DFT results

At the HSE06 at r²SCAN's lattice level, a pair made of H at an interstitial site and Sn at a substitutional site in diamond cubic elemental silicon in Fd-3m, #227 (charge +1, Cs symmetry, local vibrational mode: the highest of 2, mainly a stretch of Si-H) (remark: rough, as the stretch pulls hard on its neighbours) shows a harmonic mode frequency ω (64-site supercell, Brillouin zone sampled at one point) of 2101 1/cm.